Computed values

- alpha-Al₂O₃, Br-on-O substitution: HSE06 (remark: this charge state isn't settled) distance from the Br atom to its nearest neighbour, O (charge +3) 1.80 Å, displacement of the Br atom from the lattice site (charge +3) 0.75 Å, distance from the Br atom to its nearest neighbour, Al (charge +1) 2.19 Å, displacement of the Br atom from the lattice site (charge +1) 0.18 Å, distance from the Br atom to its nearest neighbour, Al (charge -1) 2.20 Å, displacement of the Br atom from the lattice site (charge -1) 0.21 Å